DFT results

HSEsol run on CuAgHgSiSeTe3 in P1 finished: theoretical direct band gap = 0.600 eV